{"formula": "Li(NH3)2Cl", "sg": "C2/c, no. 15", "xc": "r²SCAN+rVV10 shifted to the HSE06 gap", "index of refraction at 589 nm for light polarized perpendicular to the ab-plane": 1.53, "refractive index for 589 nm light polarised parallel to the a-axis": 1.55, "refractive index for 589 nm light polarised parallel to the b-axis": 1.55}
{"formula": "In2SnSe4", "sg": "P-42m, no. 111", "xc": "r2SCAN", "r2SCAN band gap before spin-orbit correction [eV]": 0.52}
{"formula": "Zr6RhBi2", "sg": "P-62m, no. 189", "xc": "r2SCAN", "remark": "metallic, and in good metals electrons carry most of the heat", "Pugh's ductility index (B/G)": 1.88, "longitudinal acoustic velocity [km/s]": 4.74, "speed of sound (transverse waves) [km/s]": 2.65, "average speed of sound [km/s]": 2.95, "T_Debye [K]": 310, "minimum lattice thermal conductivity κ_min [W m⁻¹ K⁻¹]": 0.70}
{"formula": "BaSb2Xe5F22", "sg": "Fmmm", "case": "121Sb Mössbauer spectrum", "xc": "r2SCAN", "antimony isomer shift referenced to InSb [mm/s]": 10.03, "Mössbauer quadrupole coupling of antimony [mm/s]": -1.81, "main component V_zz of the EFG tensor at Sb [×10²¹ V/m²]": 4.13, "η of the EFG at Sb": 0.06}